{"formula": "(101) tetragonal CGa₂V₆ surface", "sg": "I4/mmm, No. 139", "case": "film thickness 17.6 Å", "xc": "r²SCAN", "DOS near EF (about ±0.2 eV) [states/eV per atom]": 0.771}
{"formula": "Sn3AsTe2", "sg": "P-1", "xc": "LDA", "DOS near EF (about ±0.4 eV) [states/eV per atom]": 0.440}
{"formula": "(11-20) hexagonal Co₂La surface", "sg": "P6/mmm, No. 191", "case": "film thickness 5.8 Å", "xc": "AM05", "DOS near EF (about ±0.2 eV) [states/eV per atom]": 1.587, "spin polarisation in the vicinity of the Fermi level [%]": -52.06, "maximum site-projected spin moment [μB]": 1.260}
{"formula": "Sc4VRu5", "sg": "P4/mmm", "case": "neutral Ru vacancy (site 1 of 3), 40-atom cell", "xc": "HSE06", "DOS near EF (about ±0.4 eV) [states/eV per atom]": 0.393}
{"formula": "tetragonal Co₂MoNi", "sg": "I4/mmm, No. 139", "case": "neutral Mo_Ni center, supercell size: 32 atoms", "xc": "r²SCAN", "DOS near EF (about ±0.4 eV) [states/eV per atom]": 1.006}
{"formula": "tetragonal Ba₂InSr", "sg": "I-4, No. 82", "xc": "PET-OMat-S (machine-learned potential)", "remark": "without LO-TO splitting", "highest optical phonon frequency at Γ [1/cm]": 93}
{"formula": "As₂Ga₃P", "case": "slab model of the (010) surface, film thickness ca. 10 Å, Miller–Bravais indices {10-10} in the underlying hexagonal lattice", "xc": "HSE06", "theoretical VBM–CBM gap [eV]": 1.68}
{"formula": "(11-20) rhombohedral NiRhSb₂Ti₂ surface", "sg": "R3m, No. 160", "case": "film thickness 4.2 Å", "xc": "PBEsol", "surface energy [J m-2]": 1.50}